{"formula": "ordered Cd0.6Zn0.4Se0.2Te0.4S0.4", "sg": "Pm", "xc": "r²SCAN", "remark": "doubtful: it includes the strain energy of another functional's geometry", "ΔH_mix relative to Cd3Zn2SeTe4 (R3m) and Cd3Zn2SeS4 (R3m) [meV/atom]": 30.55}